DFT results

a Mg₅HfAu₆(100) slab (space group C2/m) (t_film = 20.9 Å) was studied in HSE06, where its density of states within about 0.2 eV of the Fermi energy equals 0.322 states/eV per atom.
Within optB86b-vdW, Hf3TiCr2Si4 (space group Amm2) is found to have a computed band gap of 0.00 eV.